With r²SCAN, we obtain for Sc6AsTe2 (space group #189) (ISPIN = 1) a shear modulus of 54.2 GPa and an elastic modulus (E) of 133 GPa.
Calculations on scandium magnesium carbide (Sc3MgC4) (space group #71) with r²SCAN yield a shear modulus of 115 GPa and an elastic modulus (E) of 273 GPa.
Calculations on Sc3Co2 (space group R-3) with r²SCAN yield a shear modulus of 20 GPa and an elastic modulus (E) of 55 GPa.
With r²SCAN, we obtain for vanadium phosphide (V3P) (space group #86) a shear modulus of 99 GPa and an elastic modulus (E) of 257 GPa.